hafnium (Hf) (space group P63/mmc), cleavage along the (11-20) plane, bulk interplanar distance at the cut d = 1.60 Å; r2SCAN; density of broken bonds 43.1 per nm²; longitudinal elastic stiffness along the plane's normal 197 GPa
iron platinum (FePt) (space group P4/mmm), cleavage along the (001) plane, L10-ordered, one face Fe-terminated and the other Pt-terminated, cut across a 1.86 Å interplanar gap; PBEsol; density of broken bonds 55.3 per nm²; longitudinal elastic stiffness along the plane's normal 347 GPa
cadmium selenide (CdSe) (space group P63mc), cleavage along the (10-10) plane, wurtzite-type, cleavage plane between layers spaced 2.50 Å apart, exposing cadmium and selenium on each face; r2SCAN; density of broken bonds 6.5 per nm²; longitudinal elastic stiffness along the plane's normal 72 GPa
indium arsenide (InAs) (space group F-43m), cleavage along the (100) plane, cleavage between adjacent In and As planes spaced 1.53 Å apart; r2SCAN; density of broken bonds 10.7 per nm²; longitudinal elastic stiffness along the plane's normal 82 GPa
SrO (space group Fm-3m), cleavage on the (111) plane, cut between atomic planes 1.49 Å apart, with Sr outermost on one side and O on the other; r2SCAN; density of broken bonds 26.0 per nm²; longitudinal elastic stiffness along the plane's normal 168 GPa
HfB2 (space group P6/mmm), cleavage on the (10-10) plane, AlB2-type structure, cut between atomic planes 0.91 Å apart, with Hf outermost on one side and B on the other; r2SCAN; density of broken bonds 64.1 per nm²; longitudinal elastic stiffness along the plane's normal 622 GPa
rhodium silicide (RhSi) (space group P213), cleavage along the (110) plane, B20 type, cut across a 0.44 Å interlayer gap, Si-terminated on both halves; r2SCAN; density of broken bonds 71.0 per nm²; longitudinal elastic stiffness along the plane's normal 376 GPa